Si dangling bond (backed by one Ge, one O and one Si) near the interface of HfO₂/SiO₂ on Si₀.₅Ge₀.₅(001) strained to Si, 0.7 Å into the Si0.5Ge0.5 from interface 1, the upper (001) face of Si0.5Ge0.5 against SiO2, total charge 0, reaction: Si• + H2O → Si-OH + H by LC-ωPBE (remark: one path at one site in one model; the released atom ends up bonded, not free; the products have a lower arrangement; not checked against measurements) => final-state energy relative to the isolated neutral dangling bond and gas-phase H₂O 0.02 eV
monoclinic gallia, S incorporated on the O sublattice, charge 0, on the O site with 3 Ga at 1.84 to 1.94 Å, atom: Ga with 3 O at 1.82 to 1.85 Å and 1 S at 2.18 Å, 2.2 Å from the defect by HSE06 ΔSCF on r²SCAN geometries (remark: such values missed their lab check, which had only other elements) => Ga 2p BE shift referenced to the same crystallographic site in the pristine host 0.04 eV, Ga 2p core-level binding energy shift relative to the average over Ga sites in the perfect crystal 0.08 eV